Computed values

We ran WC on the (010) surface of SnTaNbO6 (Cm) (7.7 Å film) and found that its electron affinity is 3.53 eV.

When the (1 1 0) face of cubic RhAgRb$_2$Cl$_6$ (Fm$\bar{3}$m) (thickness t = 7.0 Å) is calculated with DFT-r2SCAN, the electron affinity is 5.20 eV.

When the (1 0 1) face of α-tellurium(IV) oxide (P4$_1$2$_1$2) (thickness t = 12.2 Å) is calculated with DFT-HSE06, the electron affinity is 3.16 eV.

We ran DFT-r2SCAN on the (0 1 0) face of triclinic CdLiCsO$_2$ (P$\bar{1}$) (thickness t = 22.5 Å) and found that its electron affinity is 1.97 eV.

We ran DFT-r2SCAN on the (1 0 0) face of orthorhombic VCuK$_2$S$_4$ (Fddd) (thickness t = 5.3 Å) and found that its electron affinity is 3.55 eV.

When the (11-20) surface of PdAs2O6 (P-31m) (4.9 Å film) is calculated with DFT-PBEsol, the electron affinity is 5.72 eV.

We ran DFT-PBEsol on the (010) surface of Ga2AlNAs2 (Cm) (7.5 Å film) and found that its electron affinity is 3.89 eV.

We ran r2SCAN+D3(BJ)-ATM on the (0 1 0) face of monoclinic scandium sesquiselenide (Sc$_2$Se$_3$) (P2$_1$/m) (thickness t = 5.7 Å) and found that its electron affinity is 4.18 eV.